Calculated properties

Crystal	Space group	System	Theory	Result
BiO3Rh	Pnma, #62	-	a learned potential, harmonic, on a structure that the potential relaxed and DFT didn't	lowest Γ-point optical phonon frequency from a machine-learned potential (negative if imaginary) 60 cm-1; highest Γ-point phonon frequency without LO-TO splitting (machine-learning potential) 629 cm-1; lowest cell-doubling zone-boundary phonon frequency (MLIP, imaginary modes shown as negative) 46 cm-1; most negative phonon frequency (MLIP, 0 if no imaginary modes) 0 cm-1; upper limit of the phonon spectrum predicted by an ML potential 636 cm-1; first moment of the normalised phonon DOS from a machine-learned potential 318 cm-1
AlO4Sb	I4_1md, #109	pair: Al Sb	a learned potential, in random cells that it relaxed and DFT didn't	MLIP ordering energy (MLIP-relaxed cells, no DFT relaxation) 86 meV atom⁻¹